[HSEsol] Mg8InTe6Se3 (P1, triclinic): ΔEf = -1.02 eV/atom
[rev-vdW-DF2] (AsF5)15(COF4) (Pm, monoclinic): ΔEf = -2.02 eV/atom
[r2SCAN] Ba5In4Se3 (I4/mmm): ΔEf = -1.47 eV/atom
[r2SCAN] C40 tungsten disilicide, ISPIN = 1: ΔEf = -0.24 eV/atom [expt.: WSi2 (tetragonal, I4/mmm): formation enthalpy -91.5 kJ/mol]